Computed values

Ca2AsI (R-3m) / r²SCAN+rVV10 / magnetic moment: 0.0 Bohr magnetons per atom